r2SCAN run on Mg2PdIn in F-43m, #216, (100) facet finished: surface formation energy = 0.8 J m⁻²
fully quasi-harmonic phonons in HSE06 (with r2SCAN's k-mesh correction) run on CdAlSbTe in R3m finished: HSE06 fully quasi-harmonic mean linear CTE at 300 K = 5.6 ppm/°C
r2SCAN run on Sc2O in P-3m1 finished: total magnetic moment per atom = 0.0 Bohr magnetons per atom
r2SCAN run on CaNi2Al in Fm-3m, (331) surface, no spin finished: work function Φ = 2.4 eV
r2SCAN with independent particles and HSE06's gap, where absorption reaches 1 per μm run on BaY2(SeO3)4 in P-1, #2, gap: HSE06, wavelength: 589, thickness: 500 finished: threshold energy hν for an absorption coefficient of 1 per micron = 5.89 eV
r2SCAN run on Mo5Mn in P4/mmm, #123 finished: modulus of rigidity (G) = 102 GPa, tensile modulus = 266 GPa
r2SCAN+rVV10 run on Rh2Si in Pnma, #62 finished: calculated density = 9.95 g cm⁻³, formation energy with respect to competing phases = -42 meV per atom, atomization energy per atom = 6.24 eV atom⁻¹, N(EF) = 0.73 per eV per atom; vs lab value: density = 9.899 g/cm³ (PbCl2 type, X-ray density)
r2SCAN, with independent particles run on ScAu2 in I4/mmm, #139 finished: film k at 365 nm = 1.78, 365 nm refractive index (RI) of the film = 2.61
Boltzmann equation in the hybrid HSE06 run on monoclinic perovskite BiMnO3 in C2/c, #15, temperature: 300 finished: average phonon linewidth as a percentage of frequency at 300 K from a BTE calculation at the HSE06 level = 3.42 %, coherence (tunnelling) conductivity normalised to total κL at 300 K (HSE06 + BTE) = 21.78 %
r2SCAN's bands fitted to HSE06's (with spin-orbit coupling) run on tetradymite Bi2Te2S, temperature: 600, bands: hse06, doping: 19 finished: Eg used (HSE06+SOC, < 0 for band overlap) = 0.18 eV
r2SCAN run on Hf3TaN2 in Cmcm, #63, (310) facet finished: surface formation energy = 2.3 J m⁻²
r2SCAN run on DyTiSbO6 in Pna21, #33, (310) facet finished: surface formation energy = 1.3 J m⁻²
r2SCAN, from the optical spectrum run on Nb5SiB2 in I4/mcm finished: Drude plasma frequency = 3.11 eV
r2SCAN, Reuss's bound at 300 K run on orthorhombic antiperovskite Ba3SiO finished: BR (300 K, r2SCAN) = 38.6 GPa
r2SCAN run on Ta3Nb2B6 in Cmmm, #65 finished: formation enthalpy = -0.8 eV atom⁻¹
HSE06 run on ZnGaPS in R3m, #160 finished: calculated minimum direct band gap = 2.85 eV, calculated energy gap including spin-orbit interaction = 2.75 eV
r2SCAN run on SrMgCu10 in Pmmm, #47 finished: bulk modulus K = 105 GPa
r2SCAN run on AgGaAl4S8 in F-43m, #216 finished: calculated density = 3.46 g cm⁻³, formation energy with respect to competing phases = 25 meV per atom, atomization energy per atom = 4.17 eV atom⁻¹
r2SCAN run on chalcopyrite ZnSiAs2 finished: r2SCAN Boltzmann-transport lattice thermal conductivity κl along the best-conducting direction at 300 K = 22.56 W m-1 K-1, lattice thermal conductivity enhancement on isotopic purification at 300 K (r2SCAN) = 4.0 %
r2SCAN run on Sc6Sn2O in P-3m1 finished: bulk modulus K = 85 GPa
BEEF-vdW against the same mixture relaxed again run on Sr3Hg2 in P4/mbm, compare: mixture finished: reaction energy for formation from competing phases with the BEEF-vdW functional = -9 meV per atom
DD-r2SCANH with spin-orbit coupling run on InSbSe in Pm, #6 finished: offset of the lowest direct gap above the band gap computed with DD-r²SCANH = 0.33 eV
r2SCAN+rVV10 run on CdZn4Te5 in P3m1, #156, (10-11) facet (remark: may be polar) finished: surface formation energy = 0.5 J m⁻²
r2SCAN run on BaAg4Ga2 in Cmmm, #65 finished: total magnetic moment per atom = 0.0 Bohr magnetons per atom
HSE06 run on TiSn9O20 in C2/m, #12 finished: volume = 12 Å3/atom
r2SCAN run on Sn2GeO6 in P42/mnm finished: modulus of rigidity (G) = 111 GPa, tensile modulus = 285 GPa
optB88-vdW run on ScInTe3 in R3m, #160 finished: volume = 34 Å3/atom
r2SCAN run on In2AsP in P-4m2 finished: λ (r2SCAN, 0.1 holes/atom) = 0.27, logarithmic average frequency of the Eliashberg function α²F(ω) from r2SCAN with 0.1 doped holes per atom = 12.1 meV, superconducting critical temperature Tc at a hole doping of 0.1 per atom (anisotropic theory, r2SCAN) = 0.0 K, r2SCAN superconducting transition temperature at a doping of 0.1 holes per atom = 0.0 K
r2SCAN, of the electrons alone, at long wavelengths run on Cu3TaTe3S in R3m finished: birefringence Δn = 0.137, n = 2.859
the Boltzmann equation for a metal (on r2SCAN's electron-phonon coupling, with PBEsol's spin-orbit correction) run on NiPd2Te2 in Ibam, #72 finished: electron MFP at 300 K (r²SCAN, incl. SOC correction if any) = 4.8 nm, phonon-limited electrical resistivity at 300 K = 42.91 micro-ohm cm, r2SCAN square-wire resistivity ρ (w = 8 nm, T = 300 K, any SOC correction included) = 53.5 micro-ohm cm, τ_Drude (300 K, r2SCAN, SOC-corrected where applicable) = 9.9 fs, resistivity anisotropy ρ_max/ρ_min (r2SCAN, with any spin-orbit correction) = 1.22, phonon-limited resistivity at 300 K along the most conductive direction (r2SCAN, with any spin-orbit correction) = 38.52 micro-ohm cm
Boltzmann equation in the hybrid HSE06 run on Ca4Al6O12S in I-43m finished: average phonon linewidth as a percentage of frequency at 300 K from a BTE calculation at the HSE06 level = 1.59 %
r2SCAN+DMFT at 600 K with a fixed double counting run on YCo3Ni2 in P6/mmm (remark: with mostly assumed scattering) finished: paramagnetic-state electron thermal conductivity at 600 K from dynamical mean-field theory = 27.1 W m-1 K-1